DFT-PBEsol gives intermetallic MnFeCo$_{20}$Cu$_2$ (Amm2, orthorhombic) (remark: doubtful) a D(E) averaged from about 0.4 eV below to about 0.4 eV above E$_F$ of 1.044 states/eV per atom, a near-E$_F$ spin polarization of -34.97 % and a highest spin moment of any atom of 2.346 μ_B.
DFT-PBEsol predicts that the niobium oxide Nb$_4$O$_5$ (P4$_2$/nmc, tetragonal) (-1.2% biaxial strain in the (100) plane) has a D(E) averaged from about 0.4 eV below to about 0.4 eV above E$_F$ of 0.291 states/eV per atom, an E(ε) − E(0) of 4.589 meV per atom and a ⟨σ$_∥$⟩ (tension positive) of -5.156 GPa.
DFT-r2SCAN gives the hafnium chromium nitride HfCr$_2$N (Cmmm, orthorhombic) a D(E) averaged from about 0.4 eV below to about 0.4 eV above E$_F$ of 0.832 states/eV per atom.
DFT-r2SCAN predicts that Ni$_5$PdTe$_6$Se$_2$ (R3m, rhombohedral) (at 0.5 GPa) has a D(E) averaged from about 0.4 eV below to about 0.4 eV above E$_F$ of 0.582 states/eV per atom.
DFT-r2SCAN predicts that the zirconium hafnium silicide Zr$_3$Hf$_5$Si$_8$ (Pm, monoclinic) (on the lattice of Zr3Ti5Si8) has a D(E) averaged from about 0.4 eV below to about 0.4 eV above E$_F$ of 0.238 states/eV per atom.
r2SCAN+D3(BJ) predicts that the titanium arsenide TiAs$_4$ (Cmmm, orthorhombic) has a D(E) averaged from about 0.4 eV below to about 0.4 eV above E$_F$ of 0.420 states/eV per atom, a modulus of rigidity (Hill average) of 49.28 GPa, a Young's modulus (Voigt–Reuss–Hill average) of 124.6 GPa and a Poisson's ratio (Voigt–Reuss–Hill average) of 0.264.
DFT-HSE06 predicts that intermetallic MnCoNi$_{14}$ (Amm2, orthorhombic) (-2.4% uniaxial strain along [010]) has a D(E) averaged from about 0.4 eV below to about 0.4 eV above E$_F$ of 0.305 states/eV per atom, a near-E$_F$ spin polarization of -26.11 % and a highest spin moment of any atom of 3.808 μ_B.
DFT (LDA) gives NpSi (P21/m) (+4.5% biaxial strain in the (100) plane) a D(E) averaged from about 0.4 eV below to about 0.4 eV above E$_F$ of 2.424 states/eV per atom and a highest spin moment of any atom of 3.165 μ_B.